Simulation summary

tetragonal Zn₃BeS₄ (I4̄2m, tetragonal), (110) surface by r2SCAN -> surface energy per unit area 0.6 J/m²
monoclinic SbIO₅ (C2/c, monoclinic) by HSE06 -> computed band gap Eg 3.5 eV
tetragonal BeCdSn₂Sb₄ (I4̄2m, tetragonal) by r2SCAN+rVV10 -> atomic volume 31 Å³ per atom
tetragonal Mn₂Pt₅Zn (P4/mmm, tetragonal) by r2SCAN -> maximum local magnetic moment 4.13 Bohr magnetons, spontaneous magnetization 0.91 T, absolute value of the spin polarization at EF 5 %, energy change from FM to the most stable non-FM ordering 23 meV per magnetic atom